Calculated properties

gaseous SiBr2I, name: dibromoiodosilyl radical | binary-encounter-Bethe (BEB) theory on G0W0 levels//ωB97X-D3(BJ) (remark: not checked against measurements) | electron impact energy at maximum σ_ion 57 eV
hydrolytic cleavage of the silicon–nitrogen bond of the SiCN model compound Si(OH)3-N(CH3)2 facilitated by aqueous H3PO4, 1 M etchant, 3 more waters treated explicitly, associative channel | r2SCAN-D4/SMD//B3LYP-D4 (remark: this method missed its lab check; the change with temperature is unreliable; ωB97M-V's Si-N barriers are far below those from measured etch rates) | log10 of the pseudo-first-order Eyring rate constant per bond in s⁻¹ at 80 °C and 1 mol/L etchant 9.6 | log10 of the pseudo-first-order Eyring rate constant per bond in s⁻¹ at 160 °C and 1 mol/L etchant 10.3